Calculated properties

The (010) face of NiPtGe2 in Pmc2_1, #26 (6.0-Å-thick slab) was studied in PBEsol, where its surface energy equals 1.89 J/m2.
The (001) face of tetragonal rutile VO2 (7.0-Å-thick slab) was studied in PBEsol, where its surface energy equals 1.45 J/m2.